Calculated properties

According to r2SCAN, 4H-SiC:V (P63mc, [V] = 1.3×10²¹ cm⁻³, 2.78% of Si sites) (neutral impurity under periodic boundary conditions, cubic-like (k) site surrounded by 4 C, site-symmetry group m (C<sub>s</sub>), cell held at the undoped r2SCAN lattice, without spin-orbit coupling) (remark: not checked against measurements; another form is close in energy, and other methods may prefer it) has a computed mean energy of the lowest majority-spin impurity band in the gap (above the valence band edge) of 1.17 eV, a computed bottom of the lowest majority-spin impurity band in the gap (above the valence band edge) of 1.08 eV, a computed top of the lowest majority-spin impurity band in the gap (above the valence band edge) of 1.29 eV, a filling of the lowest majority-spin impurity band in the gap of 100 %, a share on V of the lowest majority-spin impurity band in the gap of 82 % and a share on V's neighbors of the lowest majority-spin impurity band in the gap of 4 %.
At the r2SCAN level, heavily selenium-doped AlN (P63mc, 6.25% of the nitrogen replaced, 3.0×10²¹ dopant atoms/cm³) (neutral dopants in a periodic supercell, undoped r2SCAN lattice parameters, without SOC) (remark: not checked against measurements; the structure may be peculiar to so small a cell) shows a computed mean energy of the lowest majority-spin impurity band in the gap (above the valence band edge) of 0.15 eV, a computed bottom of the lowest majority-spin impurity band in the gap (above the valence band edge) of -0.27 eV, a computed top of the lowest majority-spin impurity band in the gap (above the valence band edge) of 0.51 eV, a filling of the lowest majority-spin impurity band in the gap of 100 %, a share on Se of the lowest majority-spin impurity band in the gap of 35 % and a share on Se's neighbors of the lowest majority-spin impurity band in the gap of 11 %.
According to r2SCAN on r2SCAN+rVV10 geometries, 2H-MoSe2 (P63/mmc) with Mn on 4.17% of the Mo sites (6.7×10²⁰ cm⁻³) (bulk layered crystal, periodic array of neutral dopants, at the undoped r2SCAN+rVV10 lattice, site symmetry mm2, no spin-orbit coupling) (remark: not checked against measurements; another form is close in energy, and other methods may prefer it; the valence band edge is ill-defined) has a computed mean energy of the lowest majority-spin impurity band in the gap (above the valence band edge) of 0.20 eV, a computed bottom of the lowest majority-spin impurity band in the gap (above the valence band edge) of 0.13 eV, a computed top of the lowest majority-spin impurity band in the gap (above the valence band edge) of 0.23 eV, a filling of the lowest majority-spin impurity band in the gap of 100 %, a share on Mn of the lowest majority-spin impurity band in the gap of 10 % and a share on Mn's neighbors of the lowest majority-spin impurity band in the gap of 13 %.
At the LAK on r2SCAN geometries level, InP (F-43m) with Ti on 3.12% of the In sites (6.1×10²⁰ cm⁻³) (periodic array of neutral dopants, at the undoped r2SCAN+rVV10 lattice, site symmetry -42m, no spin-orbit coupling) (remark: not checked against measurements; another form is close in energy, and other methods may prefer it) shows a computed mean energy of the lowest majority-spin impurity band in the gap (above the valence band edge) of 0.80 eV, a computed bottom of the lowest majority-spin impurity band in the gap (above the valence band edge) of 0.77 eV, a computed top of the lowest majority-spin impurity band in the gap (above the valence band edge) of 0.84 eV, a filling of the lowest majority-spin impurity band in the gap of 100 %, a share on Ti of the lowest majority-spin impurity band in the gap of 78 % and a share on Ti's neighbors of the lowest majority-spin impurity band in the gap of 5 %.